Y-substituted wurtzite GaN (8.33% cation-site substitution) ((0001) growth plane, +3% biaxial strain, disorder represented by a single quasi-random Ga44Y4N48 supercell) was studied in r2SCAN+rVV10, where its mean Born effective charge of Ga (perpendicular to c) equals 2.70 e, its mean Born effective charge of Ga (along c) equals 2.79 e, its mean Born effective charge of Y (perpendicular to c) equals 3.14 e, its mean Born effective charge of Y (along c) equals 3.61 e, its mean Born effective charge of N (perpendicular to c) equals -2.74 e and its mean Born effective charge of N (along c) equals -2.86 e.
(Zn, Zr)-codoped w-GaN with Zn on 8.33% and Zr on 8.33% of cation sites ((0001) growth plane, -2% biaxial strain, disorder represented by a single quasi-random Ga40Zn4Zr4N48 supercell) was studied in r2SCAN+rVV10, where its mean Born effective charge of Ga (perpendicular to c) equals 2.65 e, its mean Born effective charge of Ga (along c) equals 2.80 e, its mean Born effective charge of Zn (perpendicular to c) equals 1.86 e, its mean Born effective charge of Zn (along c) equals 2.09 e, its mean Born effective charge of Zr (perpendicular to c) equals 3.88 e and its mean Born effective charge of Zr (along c) equals 4.33 e.
Within r2SCAN+rVV10, wurtzite GaN with Li on 2.08% of the cation sites and Hf on 4.17% of the cation sites (stress-free, one quasi-random Ga45Hf2LiN48 cell) is found to have a mean Born effective charge of Ga (perpendicular to c) of 2.65 e, a mean Born effective charge of Ga (along c) of 2.78 e, a mean Born effective charge of Hf (perpendicular to c) of 3.42 e, a mean Born effective charge of Hf (along c) of 3.94 e, a mean Born effective charge of Li (perpendicular to c) of 0.94 e and a mean Born effective charge of Li (along c) of 1.02 e.
Dy-substituted wurtzite GaN (25% cation-site substitution) (zero stress, one Ga36Dy12N48 special quasirandom structure (SQS)) was studied in r2SCAN+rVV10, where its mean Born effective charge of Ga (perpendicular to c) equals 2.71 e, its mean Born effective charge of Ga (along c) equals 2.78 e, its mean Born effective charge of Dy (perpendicular to c) equals 3.10 e, its mean Born effective charge of Dy (along c) equals 3.42 e, its mean Born effective charge of N (perpendicular to c) equals -2.80 e and its mean Born effective charge of N (along c) equals -2.94 e.
Within r2SCAN+rVV10, wurtzite GaN with Zn on 6.25% of the cation sites and compensating vacancies on 2.08% of the N sites (stress-free, one quasi-random Ga45Zn3N47 cell) is found to have a mean Born effective charge of Ga (perpendicular to c) of 2.60 e, a mean Born effective charge of Ga (along c) of 2.77 e, a mean Born effective charge of Zn (perpendicular to c) of 1.95 e, a mean Born effective charge of Zn (along c) of 1.53 e, a mean Born effective charge of N (perpendicular to c) of -2.61 e and a mean Born effective charge of N (along c) of -2.75 e.
Within r2SCAN+rVV10, polar orthorhombic (Pca21) Hf0.5Zr0.5O2 with Ga on 3.12% of the cation sites and Ta on 3.12% of the cation sites (zero stress, one Hf15Zr15GaTaO64 special quasirandom structure (SQS)) is found to have a mean Born effective charge of Ga of 3.67 e, a mean Born effective charge of Hf of 5.25 e, a mean Born effective charge of Zr of 5.32 e, a mean Born effective charge of Ta of 6.27 e and a mean Born effective charge of O of -2.63 e.
Within r2SCAN+rVV10, Sc-substituted wurtzite GaN (20.8% cation-site substitution) (zero stress, one Ga38Sc10N48 special quasirandom structure (SQS)) is found to have a mean Born effective charge of Ga (perpendicular to c) of 2.68 e, a mean Born effective charge of Ga (along c) of 2.78 e, a mean Born effective charge of Sc (perpendicular to c) of 3.02 e, a mean Born effective charge of Sc (along c) of 3.29 e, a mean Born effective charge of N (perpendicular to c) of -2.75 e and a mean Born effective charge of N (along c) of -2.89 e.
Within r2SCAN+rVV10, In-substituted wurtzite GaN (16.7% cation-site substitution) ((0001) growth plane, +1% biaxial strain, disorder represented by a single quasi-random Ga40In8N48 supercell) is found to have a mean Born effective charge of Ga (perpendicular to c) of 2.68 e, a mean Born effective charge of Ga (along c) of 2.79 e, a mean Born effective charge of In (perpendicular to c) of 2.77 e, a mean Born effective charge of In (along c) of 2.97 e, a mean Born effective charge of N (perpendicular to c) of -2.69 e and a mean Born effective charge of N (along c) of -2.82 e.
Within r2SCAN+rVV10, monoclinic (P21/c) Hf0.5Zr0.5O2 with Ga on 6.25% of the cation sites and compensating vacancies on 1.56% of the O sites (clamped to the polar phase's (001) plane at +1% biaxial strain, in its own lowest orientation, one quasi-random Hf15Zr15Ga2O63 cell) is found to have a mean Born effective charge of Ga of 3.50 e, a mean Born effective charge of Hf of 5.14 e, a mean Born effective charge of Zr of 5.24 e and a mean Born effective charge of O of -2.58 e.
Within r2SCAN+rVV10, (Be, Zr)-codoped w-GaN with Be on 16.7% and Zr on 16.7% of cation sites (zero stress, one Ga32Be8Zr8N48 special quasirandom structure (SQS)) is found to have a mean Born effective charge of Ga (perpendicular to c) of 2.69 e, a mean Born effective charge of Ga (along c) of 2.80 e, a mean Born effective charge of Be (perpendicular to c) of 1.87 e, a mean Born effective charge of Be (along c) of 1.93 e, a mean Born effective charge of Zr (perpendicular to c) of 3.91 e and a mean Born effective charge of Zr (along c) of 4.54 e.
Within r2SCAN+rVV10, wurtzite GaN with Y on 33.3% of the cation sites ((0001) film at +2% biaxial strain, one quasi-random Ga32Y16N48 cell) is found to have a mean Born effective charge of Ga (perpendicular to c) of 2.75 e, a mean Born effective charge of Ga (along c) of 2.78 e, a mean Born effective charge of Y (perpendicular to c) of 3.15 e, a mean Born effective charge of Y (along c) of 3.52 e, a mean Born effective charge of N (perpendicular to c) of -2.88 e and a mean Born effective charge of N (along c) of -3.03 e.
Within r2SCAN+rVV10, wurtzite GaN with Mg on 8.33% of the cation sites and Zr on 8.33% of the cation sites ((0001) film at +2% biaxial strain, one quasi-random Ga40Mg4Zr4N48 cell) is found to have a mean Born effective charge of Ga (perpendicular to c) of 2.69 e, a mean Born effective charge of Ga (along c) of 2.81 e, a mean Born effective charge of Mg (perpendicular to c) of 1.88 e, a mean Born effective charge of Mg (along c) of 2.12 e, a mean Born effective charge of Zr (perpendicular to c) of 3.79 e and a mean Born effective charge of Zr (along c) of 4.40 e.
Within r2SCAN+rVV10, monoclinic (P21/c) ZrO2 with Ga on 3.12% of the cation sites and Ta on 3.12% of the cation sites (stress-free, one quasi-random Zr30GaTaO64 cell) is found to have a mean Born effective charge of Ga of 3.72 e, a mean Born effective charge of Zr of 5.30 e, a mean Born effective charge of Ta of 6.27 e and a mean Born effective charge of O of -2.64 e.
Within r2SCAN+rVV10, Sc-substituted wurtzite GaN (8.33% cation-site substitution) ((0001) growth plane, -3% biaxial strain, disorder represented by a single quasi-random Ga44Sc4N48 supercell) is found to have a mean Born effective charge of Ga (perpendicular to c) of 2.61 e, a mean Born effective charge of Ga (along c) of 2.77 e, a mean Born effective charge of Sc (perpendicular to c) of 3.05 e, a mean Born effective charge of Sc (along c) of 3.13 e, a mean Born effective charge of N (perpendicular to c) of -2.64 e and a mean Born effective charge of N (along c) of -2.80 e.
m-phase Hf0.5Zr0.5O2 (P21/c) containing gallium at 12.5% and niobium at 12.5% of all cations (zero stress, one Hf12Zr12Ga4Nb4O64 special quasirandom structure (SQS)) was studied in r2SCAN+rVV10, where its mean Born effective charge of Ga equals 3.62 e, its mean Born effective charge of Hf equals 5.24 e, its mean Born effective charge of Zr equals 5.29 e, its mean Born effective charge of Nb equals 6.15 e and its mean Born effective charge of O equals -2.58 e.
Within r2SCAN+rVV10, wurtzite GaN with Ca on 4.17% of the cation sites and Zr on 4.17% of the cation sites (stress-free, one quasi-random Ga44Ca2Zr2N48 cell) is found to have a mean Born effective charge of Ga (perpendicular to c) of 2.66 e, a mean Born effective charge of Ga (along c) of 2.79 e, a mean Born effective charge of Ca (perpendicular to c) of 2.17 e, a mean Born effective charge of Ca (along c) of 2.30 e, a mean Born effective charge of Zr (perpendicular to c) of 3.75 e and a mean Born effective charge of Zr (along c) of 4.28 e.
wurtzite GaN with B on 8.33% of the cation sites ((0001) film at +1% biaxial strain, one quasi-random Ga44B4N48 cell) was studied in r2SCAN+rVV10, where its mean Born effective charge of Ga (perpendicular to c) equals 2.64 e, its mean Born effective charge of Ga (along c) equals 2.77 e, its mean Born effective charge of B (perpendicular to c) equals 2.39 e, its mean Born effective charge of B (along c) equals 2.40 e, its mean Born effective charge of N (perpendicular to c) equals -2.62 e and its mean Born effective charge of N (along c) equals -2.74 e.
In-substituted wurtzite GaN (8.33% cation-site substitution) ((0001) growth plane, +1% biaxial strain, disorder represented by a single quasi-random Ga44In4N48 supercell) was studied in r2SCAN+rVV10, where its mean Born effective charge of Ga (perpendicular to c) equals 2.66 e, its mean Born effective charge of Ga (along c) equals 2.78 e, its mean Born effective charge of In (perpendicular to c) equals 2.76 e, its mean Born effective charge of In (along c) equals 2.93 e, its mean Born effective charge of N (perpendicular to c) equals -2.67 e and its mean Born effective charge of N (along c) equals -2.80 e.
ZrO2 in the tetragonal P42/nmc phase with 3.12% gallium and 3.12% niobium substitution on the cation sublattice (zero stress, one Zr30GaNbO64 special quasirandom structure (SQS)) was studied in r2SCAN+rVV10, where its mean Born effective charge of Ga equals 3.35 e, its mean Born effective charge of Zr equals 5.44 e, its mean Born effective charge of Nb equals 6.21 e and its mean Born effective charge of O equals -2.70 e.
Within r2SCAN+rVV10, La-substituted wurtzite GaN (8.33% cation-site substitution) ((0001) growth plane, -2% biaxial strain, disorder represented by a single quasi-random Ga44La4N48 supercell) is found to have a mean Born effective charge of Ga (perpendicular to c) of 2.64 e, a mean Born effective charge of Ga (along c) of 2.80 e, a mean Born effective charge of La (perpendicular to c) of 3.92 e, a mean Born effective charge of La (along c) of 4.09 e, a mean Born effective charge of N (perpendicular to c) of -2.75 e and a mean Born effective charge of N (along c) of -2.91 e.
Within r2SCAN+rVV10, wurtzite GaN with Mg on 12.5% of the cation sites and Hf on 12.5% of the cation sites (stress-free, one quasi-random Ga36Mg6Hf6N48 cell) is found to have a mean Born effective charge of Ga (perpendicular to c) of 2.68 e, a mean Born effective charge of Ga (along c) of 2.80 e, a mean Born effective charge of Hf (perpendicular to c) of 3.45 e, a mean Born effective charge of Hf (along c) of 3.99 e, a mean Born effective charge of Mg (perpendicular to c) of 1.87 e and a mean Born effective charge of Mg (along c) of 2.04 e.
Within r2SCAN+rVV10, (Mg, Si)-codoped w-GaN with Mg on 16.7% and Si on 16.7% of cation sites ((0001) growth plane, -2% biaxial strain, disorder represented by a single quasi-random Ga32Mg8Si8N48 supercell) is found to have a mean Born effective charge of Ga (perpendicular to c) of 2.60 e, a mean Born effective charge of Ga (along c) of 2.75 e, a mean Born effective charge of Mg (perpendicular to c) of 1.86 e, a mean Born effective charge of Mg (along c) of 1.97 e, a mean Born effective charge of Si (perpendicular to c) of 3.14 e and a mean Born effective charge of Si (along c) of 3.26 e.
Within r2SCAN+rVV10, the P21/c monoclinic phase of ZrO2 with Ga dopants at 12.5% of cation sites and charge-neutralizing O vacancies at 3.12% of sites (lattice-matched to the polar phase's (111) plane under +2% biaxial strain, own minimum-energy orientation, cation disorder from a single Zr28Ga4O62 SQS) is found to have a mean Born effective charge of Ga of 3.49 e, a mean Born effective charge of Zr of 5.24 e and a mean Born effective charge of O of -2.59 e.
tetragonal (P42/nmc) ZrO2 with Ga on 6.25% of the cation sites and compensating vacancies on 1.56% of the O sites (clamped to the polar phase's (111) plane at -3% biaxial strain, in its own lowest orientation, one quasi-random Zr30Ga2O63 cell) was studied in r2SCAN+rVV10 (remark: the tetragonal cell is distorted, and is tetragonal only on average), where its mean Born effective charge of Ga equals 3.40 e, its mean Born effective charge of Zr equals 5.33 e and its mean Born effective charge of O equals -2.64 e.